DFT results

NbW4Cr5 (space group P4/mmm) by r²SCAN -> computed E$_g$ 0.00 eV
InGaB$_2$As$_4$ (space group Cm), at a pressure of 2.5 GPa by DFT-LDA -> V/N 17.9 Å^3/atom
HfZr$_2$N (space group Immm) by GGA-PBEsol (remark: without LO-TO splitting) -> maximum zone-center phonon frequency (no LO-TO splitting) 574 cm⁻¹
Nb2MoRu (space group P4/mmm) by DFT-LDA -> V/N 15.7 Å^3/atom
Cs$_3$Rb$_2$AuBiSb (space group R3m) by r²SCAN -> V/N 44.5 Å^3/atom
MnFe3Pd3Ni (space group Pmm2), +2.4% biaxial strain in the (001) plane by vdW-DF-cx (remark: doubtful: the average over energy may be far from the value at the Fermi level itself, and can even change the other way) -> N(E) within ~0.2 eV of E$_F$ 0.743 states/eV per atom
W$_2$Mo$_2$SeTe$_7$ (space group Cm), +1% equibiaxial strain in (100) by HSE -> computed min. direct gap 1.172 eV
Nb2SSeTe2 (space group P3m1, #156) by rVV10 -> V/N 24.9 Å^3/atom
La$_5$Ag$_2$Sn (space group I4/mcm) by PET-OMat-S (machine-learned potential) -> arithmetic mean of the Voigt and Reuss shear moduli 12.52 GPa, VRH-averaged elastic modulus E 34.04 GPa, single-crystal elastic constant C11 56.07 GPa, single-crystal elastic constant C12 31.03 GPa, single-crystal elastic constant C13 35.93 GPa, single-crystal elastic constant C33 45.66 GPa
SrBaHfVO6 (space group F-43m), spins ferromagnetic by WC -> computed E$_g$ 0.00 eV
AgCu (space group P4/mmm), -2.25% uniaxial strain along [110] by OFR2 -> N(E) within ~0.2 eV of E$_F$ 0.278 states/eV per atom, mean Fermi velocity ⟨v$_F$⟩ 10.16 10⁵ m/s, energy relative to the unstrained structure 1.731 meV per atom, σ (uniaxial, tension positive) -1.513 GPa
NbSSe (space group R3m) by HSE06+D3(BJ) -> computed E$_g$ 0.00 eV
FeIn2SnO6 (space group R3) by SevenNet-l3i5 (machine-learned potential) -> arithmetic mean of the Voigt and Reuss shear moduli 45.42 GPa, VRH-averaged elastic modulus E 122.6 GPa, single-crystal elastic constant C11 226.3 GPa, single-crystal elastic constant C12 126.5 GPa, single-crystal elastic constant C13 91.50 GPa, single-crystal elastic constant C33 172.2 GPa
SnCd5Se3TeS2 (space group Cm), +1.5% shear strain between [010] and [100] by r²SCAN -> mean NN distance 2.785 angstrom, minimum distance from Sn to its nearest neighbors 2.830 angstrom, longest Sn bond length in the first coordination shell 2.968 angstrom
ZrTi$_2$Se$_6$ (space group C2/m), +2% biaxial strain parallel to (001), zero out-of-plane strain by rev-vdW-DF2 -> computed E$_g$ 0.00 eV
wolframite-type MnMoO$_4$ by PBEsol+DMFT (remark: not the ground state) -> long-time d-shell moment in the paramagnet (maximum over sites) 4.751 μ_B, largest instantaneous d-shell moment m$_{inst}$ 4.778 μ_B
K2Li2HfTe4 (space group C2/m) by MGGAC -> computed E$_g$ 0.99 eV
layered perovskite Sr$_2$Nb$_2$O$_7$ (space group Cmc2$_1$), uniaxial strain ε = -1.6% along [001] by N12 -> computed E$_g$ 2.66 eV [lab value: unstrained Sr2Nb2O7 (layered perovskite, Cmc21): band gap = 3.9 eV]
AlGa$_3$O$_6$ (space group R3), +3% equibiaxial strain in (0001) by GGA-PBEsol -> electron band mass 0.24 m_e
Fe$_5$Co$_2$Ni (space group R3m), +3.6% biaxial strain parallel to (0001), zero out-of-plane strain by GGA-PBEsol -> N(E) within ~0.2 eV of E$_F$ 1.066 states/eV per atom, spin polarization near E$_F$ -67.95 %, maximum site-projected spin moment 2.721 μ_B, energy relative to the unstrained structure 42.01 meV per atom, avg. in-plane stress (+ = tension) 15.42 GPa
YAuPd$_4$ (space group F-43m) by PET-OMat-S (machine-learned potential) -> formation enthalpy -0.60 eV/atom
Pd$_2$Pb (space group P6$_3$/mmc), +2% equibiaxial strain in (0001) by SevenNet-l3i5 (machine-learned potential) -> energy relative to the unstrained structure 8.411 meV per atom, avg. in-plane stress (+ = tension) 3.468 GPa
BeCd$_3$S$_4$ (space group I-42m) by r²SCAN -> V/N 22.1 Å^3/atom
SrMgLa$_2$O$_5$ (space group Immm) by GGA-PBEsol (remark: without LO-TO splitting) -> maximum zone-center phonon frequency (no LO-TO splitting) 763 cm⁻¹
Li2Se (space group Pn-3m) by r²SCAN -> harmonic mean of the directional hole effective masses 3.066 m_e
RbGeBiI$_6$ (space group P312) by MS0 -> computed E$_g$ 2.61 eV
C$_2$H$_7$N$_3$O$_2$ (space group P-1) by vdW-DF-cx -> computed min. direct gap 3.725 eV
PbMgS$_2$ (space group P3m1), at a pressure of 8 GPa by GLLB-SC -> harmonic mean of the directional hole effective masses 0.579 m_e
PbGeSi$_3$ (space group Imm2) by PET-OMat-S (machine-learned potential) -> formation enthalpy 0.24 eV/atom
SiH$_2$Br$_2$ (space group C2/c), at a pressure of 2 GPa by HSE06+D3 -> computed E$_g$ 5.97 eV
Ni$_2$AuIn$_2$ (space group P3m1), at a pressure of 8 GPa by r²SCAN+SOC -> V/N 15.9 Å^3/atom
Ca2HFBr2 (space group P-4m2) by MS2 -> formation enthalpy -2.30 eV/atom